According to HSE06 hybrid DFT, F replacing O next to Lu replacing Hf in monoclinic hafnium oxide (charge -1, spin 1/2, on the O site with 3 Hf at a mean 2.08 Å, about C1 symmetry, nucleus: F with 2 Hf at 2.16 to 2.22 Å, 1 Lu at 2.23 Å and 1 O at 2.48 Å, part of the defect, 2.16 Å from the atom with the most spin) (remark: in a test radical the isotropic part was over 25% off the all-electron value) has an isotropic part of the fluorine-19 hyperfine coupling of 12.6 MHz and an anisotropic hf coupling A_aniso of ¹⁹F (A∥ = A_iso + 2A_aniso) of 6.18 MHz.